When rubidium nickel tribromide (RbNiBr3) (No. 194) is calculated with PBE, the computed energy gap is 1.10 eV.